Task: estimate the r²SCAN+rVV10 result for the reaction O-H* + Hf(OiPr)4 → O-Hf(OiPr)3* + iPrOH (Hf(OiPr)4 = tetraisopropoxohafnium) at a full inhibitor layer of aniline (bound by aniline + OH* → C6H6N* + H2O; 4.2 per nm²) on amorphous HfO2 with 6.7 OH per nm² (1.19 nm² cell) (remark: a surface atom is drawn up, over an unknown barrier; an unconfirmed saddle; one patch of a glass that a learned potential made).
Answer: d_short(H-O) of the reacting pairs at the TS 1.19 Å, longer of the two H-O distances involved in the reaction at the transition state 1.24 Å, d_short(Hf-O) of the reacting pairs at the TS 2.13 Å and longer of the two Hf-O distances involved in the reaction at the transition state 2.28 Å

Q: What does r²SCAN+rVV10 give for the reaction O-H* + Ni(dmap)2 → O-Ni(dmap)* + Hdmap (Ni(dmap)2 = bis(1-dimethylamino-2-propoxo)nickel) at a full inhibitor layer of (dimethylamino)trimethylsilane (bound by SiMe3(NMe2) + H* → SiC3H9* + C2H7N; 0.7 per nm²) on methyl-terminated amorphous SiO2 with residual OH (2.8 Si-CH3 and 1.4 OH per nm²), a model of SiOCH (1.45 nm² cell) (remark: an unconfirmed saddle; one patch of a glass that a learned potential made; the slab may have a lower form)?
A: The d_short(H-O) of the reacting pairs at the TS is 1.12 Å, the longer of the two H-O distances involved in the reaction at the transition state is 1.31 Å, the d_short(Ni-O) of the reacting pairs at the TS is 1.99 Å, the longer of the two Ni-O distances involved in the reaction at the transition state is 2.42 Å and the Ni–N distance between the reacting atoms in the transition state is 2.12 Å.